{"formula": "gas-phase reaction W(OEt)6 + NH3 → W(NH2)(OEt)5 + EtOH", "xc": "ωB97M(2)//PBE0-D3(BJ)", "remark": "not checked against measurements", "reaction enthalpy at 298 K [kJ/mol]": 52.7}